β-silicon nitride in P6$_{3}$/m, complex formed by a substitutional C impurity at the Si site and a substitutional O impurity at the N site, charge -2, spin 1/2, on the N site with 3 Si at a mean 1.74 Å, about C1 symmetry, nucleus: N with 1 C at 1.46 Å and 2 Si at 1.74 Å, 1.46 Å from the atom with the most spin | r²SCAN on HSE06 geometries | C$_{Q}$(¹⁴N): -3.07 MHz | local spin population from Voronoi analysis: 0.072 electrons
gallium nitride, N on the Ga site, charge +3, spin 1/2, about Cs symmetry, nucleus: N with 4 Ga at 1.93 to 1.96 Å, 2.98 Å from the atom with the most spin, mean of 2 alike | r²SCAN on HSE06 geometries | C$_{Q}$(¹⁴N): 0.21 MHz | local spin population from Voronoi analysis: 0.048 electrons
wurtzite AlN in P63mc, vacancy of N, charge -2, spin 1/2, about Cs symmetry, nucleus: N with 4 Al at 1.87 to 2.02 Å, 2.02 Å from the atom with the most spin, mean of 2 alike | HSE06 (remark: the sign means little, as η is near 1) | C$_{Q}$(¹⁴N): -0.40 MHz | quadrupolar asymmetry parameter η$_{Q}$: 0.98